DFT results

1. Fe₂MnSn(100) surface (Cmcm): DFT (r2SCAN) electron work function 4.2 eV
2. HfZn3 (Cmcm), (100) surface: DFT (r2SCAN) electron work function 4.3 eV
3. Fe₂SiV(110) surface (Fm3̄m): DFT (r2SCAN) electron work function 4.6 eV
4. MgNa₂Pb(101) surface (P4/nmm): DFT (r2SCAN) electron work function 2.2 eV